amorphous InGaZnO4 of low density (5.53 g/cm³), O atom (neighbours Zn at 2.02 Å (which has 4 O), In at 2.15 Å (6 O), In at 2.24 Å (6 O), In at 2.31 Å (5 O); 3.21 Å from the defect) at an O vacancy (charge +1; the missing O was bonded to 2 In and 1 Zn; nearest metals In at 2.1 Å, In at 2.1 Å, Zn at 2.7 Å, Zn at 3.6 Å and Zn at 3.7 Å) by HSE06 on r2SCAN geometries (remark: not checked against measurements; a learned potential made the glass; it may ionize in a larger cell; this form is never the stable one in HSE06) -> oxygen-17 isotropic hyperfine coupling (HFC) -44.9 MHz, principal ¹⁷O HFCC (smallest in magnitude) -38.1 MHz, ¹⁷O HFC tensor principal value of intermediate magnitude -38.4 MHz, largest-magnitude principal value of the ¹⁷O hyperfine tensor -58.3 MHz